- Ti₃Ni₂AgAl₁₅ (space group Cm): DFT-r2SCAN E_f -0.2 eV/atom
- (100) In₂Ga₃AsSb₄ surface (space group Imm2), 8.7 Å film: DFT-HSE06 (remark: doubtful: it includes the strain energy of another functional's geometry) specific surface energy 0.5 J/m2
- HfTiNi₂Ge₄ (space group P4mm): optB86b-vdW density of electronic states g(E) within roughly 0.4 eV on either side of the Fermi level 0.669 states/eV per atom
- CsSc3Cu2Te6 (space group C2/m), neutral Sc vacancy (7-fold site), 36-atom cell: r2SCAN+rVV10 calculated maximum bandgap in the neighbourhood of the Fermi energy 0.426 eV, calculated occupied-unoccupied gap 0.000 eV
- HfTi₃CN₂ (space group P1): HISS density of electronic states g(E) within roughly 0.4 eV on either side of the Fermi level 0.253 states/eV per atom
- (001) Ti₅MnIr₆ surface (space group P2/m), 6.6 Å film: DFT-PBEsol (remark: not the ground state) specific surface energy 2.3 J/m2
- Ti2TaFe (space group P4/mmm), (110) surface, 12.6 Å film: PET-OMat-S (machine-learned potential) specific surface energy 2.0 J/m2
- (100) Ga₅P₄Sb surface (space group I-4), 13.2 Å film: DFT-HSE06 valence band maximum below the vacuum level 5.1 eV
- Y₅Sc₃As₈ (space group R-3m), neutral arsenic monovacancy (next to 3 Sc and 3 Y), 32-atom cell, from the pure elements: MACE-MPA-0 (machine-learned potential) defect formation energy 3.0 eV
- Ca₂Zn₃GaGe₄ (space group P-4m2), neutral zinc monovacancy (5-fold site), 30-atom cell, from the pure elements: DFT-PBEsol defect formation energy 0.3 eV
- BaPbCu₄O₄ (space group I-4m2): MACE-MPA-0 (machine-learned potential) (remark: doubtful: the cell and its end members may not have kept one structure) E_mix (ref. BaCu₂O₂ and PbCu₂O₂, both I41/amd) 4.149 meV per atom
- Y2MnSe4 (space group Fd-3m), neutral Se vacancy, 28-atom cell: DFT-PBEsol (remark: doubtful: the moment doesn't fit the electron count, so bands are partly filled on this k-mesh) calculated maximum bandgap in the neighbourhood of the Fermi energy 0.550 eV, calculated occupied-unoccupied gap 0.000 eV
- InGa₄P₂Sb₃ (space group Cm), arsenic atom occupying an antimony lattice site (next to 2 Ga and 2 In), 1 in 9: DFT-HSE06 (remark: doubtful: the average over energy may be far from the value at the Fermi level itself, and can even change the other way) density of electronic states g(E) within roughly 0.4 eV on either side of the Fermi level 0.005 states/eV per atom
- LiSrZnF6 (space group P312), (11-20) surface, 7.7 Å film: r2SCAN+D4+SOC (remark: doubtful: it includes the strain energy of another functional's geometry) specific surface energy 0.6 J/m2
- YScCu (space group P4/nmm), neutral Y-on-Sc antisite, 24-atom cell: HSE12s density of electronic states g(E) within roughly 0.4 eV on either side of the Fermi level 0.906 states/eV per atom
- Pt2NiAgAl6 (space group P3m1), (11-20) surface, 8.4 Å film: DFT-HSE06 work function Φ 4.8 eV
- CaNbO3 (space group Pnma): DFT-r2SCAN atomic volume 12 Å³ per atom
- Bi₂SSeI₂, chlorine atom occupying an iodine lattice site (site 2 of 2) in a sheet, 1 in 12: DFT-PBEsol (remark: doubtful) valence band maximum below the vacuum level 6.1 eV
- SrPd4In6 (space group I-42m), (001) surface, 10.0 Å film: DFT-r2SCAN ⟨d_NN⟩ 2.708 angstrom, height difference between the highest and lowest nuclei in the film 9.140 angstrom, shortest interatomic distance 2.615 angstrom
- NbW₂Mo, (010)-oriented slab, about 9 Å thick (on the ordered crystal's own axes), with V for the outermost Mo: rev-vdW-DF2 density of electronic states g(E) within roughly 0.2 eV on either side of the Fermi level 0.814 states/eV per atom
- In2GaAlTe4 (space group I-42m), (100) surface, 12.4 Å film: HISS valence band maximum below the vacuum level 5.6 eV
- TaVFe₄ (space group F-43m): DFT-HSE06 density of electronic states g(E) within roughly 0.4 eV on either side of the Fermi level 0.298 states/eV per atom, electron spin polarization in an energy window around E_F 49.14 %, max. atomic spin moment m_s 2.752 μB
- (001) CrPdAs surface (space group Pnma), 3.8 Å film: PBEsol+DMFT highest long-lived on-site d-electron moment in the paramagnetic (PM) phase 4.159 μB, largest instantaneous d-shell moment m_inst 4.278 μB
- NbVCo₂Ge₂ (space group Pm), neutral niobium-on-vanadium antisite (site 2 of 4), 48-atom cell: DSH+SOC calculated maximum bandgap in the neighbourhood of the Fermi energy 1.177 eV, calculated occupied-unoccupied gap 1.177 eV